Computed values

According to GGA-PBEsol, ZnS (space group P63mc) (started as P63mc) has a formation energy from the elements of -0.81 eV per atom. Experimentally, ZnS (phase not stated) has a formation enthalpy of -206 kJ/mol (298 K).
At the GGA-PBE level, Na$_6$O$_2$ClBr (space group P4/mmm) shows a formation energy from the elements of -1.44 eV per atom.